First-principles data

CaNa2S2 [P-3m1, #164] was studied in PET-OMat-S+D3(BJ) (machine-learned potential), where its stiffness matrix element C44 equals 30.20 GPa, its Poisson's ratio νH in the Hill approximation equals 0.253, its speed of sound (longitudinal, polycrystalline) equals 5.810 km/s, its transverse sound velocity vt of the polycrystalline aggregate equals 3.342 km/s and its Debye temperature ΘD from the average sound velocity equals 394.6 K.

Zr4PtCu [I422] was studied in r²SCAN (remark: without LO-TO splitting), where its highest-frequency Γ mode without LO–TO splitting equals 227 1/cm.

Within PBEsol+D3(BJ), Ga2NP [P3m1, #156] (remark: doubtful: the average over energy may be far from the value at the Fermi level itself, and can even change the other way) is found to have an electronic density of states near the Fermi level (within about 0.2 eV) of 0.082 states/eV per atom.

Within PET-OMat-S (machine-learned potential), CaCl4CsRb [I4mm, #107] (remark: without LO-TO splitting) is found to have a highest-frequency Γ mode without LO–TO splitting of 261 1/cm.

N3Ta4 [I4/mmm, #139] (ε_[001] = +2.4%, uniaxial) was studied in r²SCAN+SOC, where its electronic density of states near the Fermi level (within about 0.2 eV) equals 0.265 states/eV per atom, its E(ε) − E(0) equals 10.64 meV per atom and its σ_uniaxial (tensile > 0) equals 11.47 GPa.

Within BEEF-vdW, BrF2Na [P6_3/mmc, #194] is found to have a reciprocal of the direction-averaged inverse hole effective mass of 1.539 m₀.

Within HSE06+D3, F2O6P2Te [P-3, #147] (ε_biax = -1% in the (0001) plane) is found to have a computed direct gap Eg,dir of 5.224 eV, an E(ε) − E(0) of 0.787 meV per atom and a mean biaxial stress (tension positive) of -0.471 GPa.

Sb4V [C2/c, #15] was studied in r²SCAN (remark: doubtful: it relaxed to a cell whose proportions differ from the given one's by over 8%), where its electronic density of states near the Fermi level (within about 0.2 eV) equals 0.178 states/eV per atom, its spin polarization around the Fermi energy equals 29.14 %, its Hill shear modulus equals 30.78 GPa, its aggregate Young's modulus Y (VRH) equals 76.37 GPa, its largest atomic spin magnetic moment equals 2.519 Bohr magnetons and its Poisson's ratio νH in the Hill approximation equals 0.240.

Sc2ZnTiO6 [R-3] was studied in MS-B86bl, where its reciprocal of the direction-averaged inverse hole effective mass equals 1.137 m₀.

Mo2Si4TiW [Pmm2, #25] was studied in r²SCAN, where its electronic density of states near the Fermi level (within about 0.2 eV) equals 0.449 states/eV per atom.

BaBiSb2 [C2/m, #12] was studied in GGA-PBEsol, where its V/N equals 35.0 Å³ per atom.

AsLuO8PY [I-4m2, #119] was studied in r²SCAN, where its lowest optical phonon frequency at Γ (imaginary shown as negative) equals 103.9 1/cm, its average high-frequency dielectric constant equals 3.262, its orientationally averaged refractive index in the long-wavelength limit equals 1.806 and its double refraction (ne − no) equals 0.102.